GGA-PBEsol gives tetragonal ordered W0.5Mo0.5Rh (space group P4/mmm) a ΔEf of -0.20 eV/atom.

HSE gives W2Co3Cu (space group R-3m) (remark: doubtful: the cells may be in different spin or electronic states, so their differences needn't come from the stated change) a ΔEf of 0.15 eV/atom.